Within r2SCAN ΔSCF on r2SCAN+rVV10 geometries, an O atom (in C3H7O2; bonded to H and C) of reacted EtCOOH (turned into C3H7O2 (with H from the slab, on Si)) on Si0.5Ge0.5(100)-(2×1), with one H on each dimer atom (coverage 0.82 per nm²) (remark: one random arrangement of the alloy; other products may be lower) is found to have a binding energy Eb of the oxygen 1s level with respect to the vacuum level of the surface without adsorbates (calibrated to one measured line) of 537.60 eV. Within HSE06 ΔSCF on r2SCAN+rVV10 geometries, a surface O atom (bonded to H and Ga, and to Hf of the adsorbate; 0.7 Å below the adsorbate-free surface's top heavy atom) beside intact adsorbed HfCl4 on OH-terminated amorphous InGaZnO4 (6.9 OH nm⁻²) (surface concentration Γ = 0.86 nm⁻²) (remark: its lab check passed, but had no case like this; one small patch, and a learned potential made the glass; the surface is metastable, as it has a lower form; a bond of the surface opens) is found to have a binding energy Eb of the oxygen 1s level with respect to the vacuum level of the surface without adsorbates (calibrated to one measured line) of 536.85 eV and an O 1s chemical shift referenced to the substrate's own O 1s line of 2.31 eV. Within HSE06 ΔSCF on r2SCAN+rVV10 geometries, a surface O atom (bonded to H and Si, and to Hf of the adsorbate; donating an H bond to O; 0.1 Å below the adsorbate-free surface's top heavy atom) beside the adsorbed product of the step O-H* + HfBr4 → O-HfBr3* + HBr on α-cristobalite SiO2(101) with 4.9 single silanols per nm² (coverage 0.61 per nm²) (remark: its lab check passed, but had no case like this; the product may have lower forms) is found to have a binding energy Eb of the oxygen 1s level with respect to the vacuum level of the surface without adsorbates (calibrated to one measured line) of 539.27 eV and an O 1s chemical shift referenced to the substrate's own O 1s line of 1.31 eV. Within HSE06 ΔSCF on r2SCAN+rVV10 geometries, an O atom (in a molecule with no bond to the surface; bonded to C; accepting an H bond from O) of intact adsorbed CF3COOH on amorphous Al2O3 with 7.2 OH per nm² (coverage 0.90 per nm²) (remark: its lab check passed, but had no case like this; one small patch, and a learned potential made the glass; the surface is metastable, as it has a lower form; at best metastable, as a reacted form is lower) is found to have a binding energy Eb of the oxygen 1s level with respect to the vacuum level of the surface without adsorbates (calibrated to one measured line) of 537.72 eV and an O 1s chemical shift referenced to the substrate's own O 1s line of 1.73 eV. An O atom (bonded to 2 Si at 1.60 to 1.61 Å with an angle of 146°; 5.0 Å into the amorphous SiO2 from the electrode's outer plane) in a stack of amorphous SiO2 sandwiched between W(110) electrodes with 1.8 additional O atoms/nm² was studied in r2SCAN ΔSCF (remark: atoms' shifts narrowly missed their lab check; one small model of the interface; the stack has a lower, rebuilt form; the oxide's binding energies are probably too high), where its O 1s binding energy relative to the Fermi level, calibrated to one measured line equals 532.91 eV. Within r2SCAN ΔSCF on r2SCAN+rVV10 geometries, an O atom (bonded to O, and to 2 Ru of the surface) of intact adsorbed O2 on Ru(0001)-p(2×2)-O (θ = 1/4, hcp sites) (surface concentration Γ = 0.99 nm⁻²) (remark: at best metastable, as a reacted form is lower) is found to have an O 1s binding energy (referenced to the Fermi level, calibrated to one measured line) of 531.12 eV. A surface O atom (bonded to 3 Hf, and to Hf of the adsorbate; 1.1 Å below the adsorbate-free surface's top heavy atom) beside intact adsorbed Hf(NEtMe)4 on hydroxylated (-111) surface of monoclinic HfO2 with 2.3 terminal and 2.3 bridging OH groups per nm² (surface concentration Γ = 0.76 nm⁻²) was studied in HSE06 ΔSCF on r2SCAN+rVV10 geometries (remark: its lab check passed, but had no case like this), where its binding energy Eb of the oxygen 1s level with respect to the vacuum level of the surface without adsorbates (calibrated to one measured line) equals 535.11 eV and its O 1s chemical shift referenced to the substrate's own O 1s line equals -0.08 eV. Within RPBE ΔSCF on r2SCAN+rVV10 geometries, an O atom (bonded to 3 Mo of the surface) of reacted N2O (split into N2 (on Mo) and O (on Mo)) on clean Mo(110) (surface concentration Γ = 0.89 nm⁻²) (remark: other products may be lower) is found to have an O 1s binding energy (referenced to the Fermi level, calibrated to one measured line) of 530.29 eV.